Calculations on the gas-phase dissociative ionization e⁻ + Rh(PF3)3 → Rh(PF3)2 + PF3⁺ + 2 e⁻ with ωB97M-V//ωB97X-D3(BJ) (remark: not checked against measurements) yield a 0 K thermochemical threshold energy of 12.68 eV. With RPBE//rev-vdW-DF2, we obtain for Al(CH$_3$CH(CH$_2$)CH$_3$)F$_2$(ads) on CoAl(110) terminated by a mixed Al/Co layer (remark: the same calculation in rev-vdW-DF2 missed its lab check on binding energies) a ΔG$_{ads}$ (harmonic approximation, 200 °C, 10 Pa) of 0.66 eV, a ΔG$_{ads}$ (harmonic approximation, 300 °C, 10 Pa) of 0.95 eV and a ΔG$_{ads}$ (harmonic approximation, 400 °C, 10 Pa) of 1.24 eV.